At the LDA level, a 2D sheet of magnesium dichloride (both in-plane lattice constants changed by -0.5%) shows a conduction-band effective mass of 0.38 m₀.
According to PBEsol, ZnCd2SSe2 (No. 36) (uniaxial strain ε = +2.4% along [100]) has a conduction-band effective mass of 0.09 m₀.